Task: estimate the HISS result for interfacial-region C adatom dangling bond, hollow site, 3 × Si back bonds, SiO2 on polar 4H-SiC, model 3 (0.5 Å into the amorphous SiO2 from interface 1, the Si face, (0001), of 4H-SiC against SiO2, total charge 0, reaction: C• + H2 → C-H + H) (remark: one path at one site in one model; the products have a lower arrangement; the same calculation in HSE06 missed its lab check).
Answer: energy of the reaction-path end point relative to the neutral dangling bond and H2 at infinite separation 0.01 eV